Formula, Space group, System, Functional, Remark, BEEF-vdW energy relative to the mixture of competing phases [meV/atom]
orthorhombic Ti5C2S, Cmcm, compare: mixture, BEEF-vdW against the same mixture relaxed again, -, 1
monoclinic NbCoSr3N4, P21/c, compare: mixture, BEEF-vdW against the same mixture relaxed again, -, 45
monoclinic Cu2AgAsO4, C2/c, compare: mixture, BEEF-vdW against the same mixture relaxed again, relaxed again to an a axis 11% longer than its try's, -18
rhombohedral CoGe7, R-3m, compare: mixture, BEEF-vdW against the same mixture relaxed again, -, 53
monoclinic Sn3O5, P21/c, compare: mixture, BEEF-vdW against the same mixture relaxed again, relaxed again to a volume 9% larger than its try's, -29
Ru2Pd3Sb5, Pnma, compare: mixture, BEEF-vdW against the same mixture relaxed again, -, 17
monoclinic Ta4Si, P21/m, compare: mixture, BEEF-vdW against the same mixture relaxed again, -, 15
triclinic Zr2Cd3CaNa4O10, P-1, compare: mixture, BEEF-vdW against the same mixture, -, 25
monoclinic Hf2ScN, P21/m, compare: mixture, BEEF-vdW against the same mixture relaxed again, -, 54
orthorhombic Ta6ScGe, Cmcm, compare: mixture, BEEF-vdW against the same mixture relaxed again, -, 31
monoclinic Ga2BeGeN4, Pc, compare: mixture, BEEF-vdW against the same mixture relaxed again, -, 12
BaNiAlSi2, R-3m, compare: mixture, BEEF-vdW against the same mixture relaxed again, -, 6
triclinic WIr2O7, P-1, compare: mixture, BEEF-vdW against the same mixture relaxed again, -, 88
trigonal Rh3F4, P-3, compare: mixture, BEEF-vdW against the same mixture relaxed again, -, 134
cubic Pt2LiH6, Fm-3m, compare: mixture, BEEF-vdW against the same mixture, -, 76
orthorhombic W6B, Cmcm, compare: mixture, BEEF-vdW against the same mixture relaxed again, -, 16
trigonal MgBaO2, P3121, compare: mixture, BEEF-vdW against the same mixture relaxed again, -, 39
tetragonal Co4FeTi3B2, P4/mbm, compare: mixture, BEEF-vdW against the same mixture relaxed again, -, -23
rhombohedral Ni5MgSc, R3m, compare: mixture, BEEF-vdW against the same mixture relaxed again, -, 10
monoclinic IrRu2O5, C2/c, compare: mixture, BEEF-vdW against the same mixture relaxed again, -, 172
TaMnSi2, Pbam, compare: mixture, BEEF-vdW against the same mixture relaxed again, -, -19